Within SevenNet-l3i5 (machine-learned potential), trigonal ordered Ba0.5Ca0.5HgAl (P-3m1) is found to have a ΔE_f of -0.37 eV/atom.
Within optPBE-vdW, tetragonal Pt2CuAl (I4/mmm) is found to have a ΔE_f of -0.70 eV/atom.
cubic MgLuScIn (F-43m) was studied in rev-vdW-DF2, where its ΔE_f equals -0.27 eV/atom.
orthorhombic Hf2B3C (Imm2) was studied in r²SCAN+SOC, where its ΔE_f equals -0.68 eV/atom.
tetragonal AuCuAsO4 (I-4) was studied in r2SCAN meta-GGA, where its ΔE_f equals -0.70 eV/atom.
orthorhombic Nb5Ge (Cmmm) was studied in DFT-LDA, where its ΔE_f equals -0.18 eV/atom.
monoclinic Fe3Ni2 (C2/m) was studied in AM05 (remark: doubtful: it includes the strain energy of another functional's geometry), where its ΔE_f equals 0.03 eV/atom.
trigonal Ta3Zr3CN2 (P3m1) was studied in PET-OMAD-S (machine-learned potential), where its ΔE_f equals -1.00 eV/atom.
Within MACE-MPA-0 (machine-learned potential), HfNb5N6 (P-6m2) is found to have a ΔE_f of -1.22 eV/atom.
orthorhombic IrRu2 (Immm) was studied in HSE06 hybrid DFT, where its ΔE_f equals 0.03 eV/atom.
Within GAM, hexagonal KCdP (P63/mmc) is found to have a ΔE_f of -0.15 eV/atom.
Within SG4, SrMgIn4Pd2 (Immm) is found to have a ΔE_f of -0.51 eV/atom.
Within PET-OMat-S+D3(BJ) (machine-learned potential), Mg2AuGaSe4 (I-42m) is found to have a ΔE_f of -0.74 eV/atom.
orthorhombic NbMo4Si (Amm2) was studied in RPA@r²SCAN, where its ΔE_f equals -0.09 eV/atom.
Within DFT-LDA, rhombohedral NaLaTe2 (R-3m) is found to have a ΔE_f of -1.39 eV/atom.
Within r2SCAN meta-GGA, tetragonal MgLaY (I4mm) is found to have a ΔE_f of -0.07 eV/atom.
Within DFT (PBEsol), trigonal Rh2CuAl2 (P3m1) is found to have a ΔE_f of -0.49 eV/atom.
tetragonal ordered Zn0.2Hg0.8Se0.4Te0.6 (I-4m2) was studied in DFT-LDA (remark: doubtful: it includes the strain energy of another functional's geometry), where its ΔE_f equals -0.19 eV/atom.
Rb2Ag2SeTe (P-6m2) was studied in r²SCAN+SOC, where its ΔE_f equals -0.78 eV/atom.
trigonal Hg3S2Te (P3m1) was studied in PBEsol+D3(BJ), where its ΔE_f equals -0.19 eV/atom.
Within DFT (PBEsol), monoclinic Mg3CdHg2Se6 (C2/m) is found to have a ΔE_f of -0.64 eV/atom.
rhombohedral AuAlS2 (R-3m) was studied in WC, where its ΔE_f equals -0.74 eV/atom.
tetragonal Ta3Cr5 (P4/mmm) was studied in LAK (remark: doubtful: it includes the strain energy of another functional's geometry), where its ΔE_f equals 0.36 eV/atom.
tetragonal BaTiN2 (P4/nmm) was studied in optPBE-vdW, where its ΔE_f equals -1.48 eV/atom.
rhombohedral Hf2B (R-3m) was studied in DFT (PBEsol), where its ΔE_f equals -0.52 eV/atom.
Within DFT-LDA, monoclinic In4PN2Sb (Pm) is found to have a ΔE_f of -0.02 eV/atom.
SrMgAgBi (F-43m) was studied in DFT-LDA, where its ΔE_f equals -0.36 eV/atom.
Within r²SCAN+D3(BJ), orthorhombic ScGe2 (Cmcm) is found to have a ΔE_f of -0.63 eV/atom.
Within DFT-LDA, Cr3Si-type Mo3Pt is found to have a ΔE_f of -0.13 eV/atom.
tetragonal Ti4TaCo3 (P4/mmm) was studied in r²SCAN+rVV10, where its ΔE_f equals -0.21 eV/atom.
BaSr3ZnAu (Pmm2) was studied in DFT (PBEsol), where its ΔE_f equals -0.21 eV/atom.
Within MACE-MPA-0+D3(BJ) (machine-learned potential), trigonal Hf2ZrS3Se3 (P3m1) is found to have a ΔE_f of -1.52 eV/atom.